an isolated pair of neutral Mo and Hf atoms, lowest electronic state found, positive if the Hf end is positive / scalar-relativistic r2SCAN / dipole moment (1.4 Å apart): 0.34 D / dipole moment (1.5 Å apart): 0.71 D / dipole moment (1.6 Å apart): -0.80 D / dipole moment (1.8 Å apart): -0.61 D / dipole moment (2 Å apart): -0.75 D / dipole moment (2.2 Å apart): -0.05 D
α-cristobalite SiO$_2$(101) surface with 4.9 single silanols/nm², etch step (*CH2)SiF2(CH3) + HCl(g) → *CH3 + SiClF2(CH3)(g) (HCl breaking the last Si-C back bond), 1.63 nm² cell / HSE06-D3(BJ)//r2SCAN+rVV10 / calculated gap of the thin slab with its surface states (before the step): 7.41 eV / highest occupied level of the slab (before the step, relative to vacuum): -8.80 eV / lowest unoccupied level of the slab (before the step, relative to vacuum): -1.39 eV / calculated gap of the thin slab with its surface states (at the transition state): 6.66 eV / calculated gap of the thin slab with its surface states (after the step, with any gaseous product gone): 7.57 eV / highest occupied level of the slab (after the step, with any gaseous product gone, relative to vacuum): -8.83 eV